{"compound": "Mg3PAs", "space_group": "No. 67", "method": "GGA-PBEsol", "a-axis length [Å]": 8.465, "cell length b [Å]": 8.704, "unit-cell edge length c [Å]": 6.069, "crystallographic density Dx [g/cm^3]": 2.656, "average nearest-neighbor distance ⟨dNN⟩ [Å]": 2.605, "min. Mg–1NN distance [Å]": 2.584}
{"compound": "ordered LiTa0.5Nb0.5O3", "space_group": "No. 5", "method": "rSCAN", "me* [mₑ]": 1.81}
{"compound": "Pt3RbCsS4", "space_group": "No. 63", "method": "r²SCAN", "formation energy per atom [eV/atom]": -0.88}
{"compound": "stage-1 LiC6", "system": "+1.5% biaxial strain in the (0001) plane", "method": "GFN1-xTB (tight binding)", "lowest zone-center optical phonon frequency (negative if imaginary) [cm-1]": 191.8}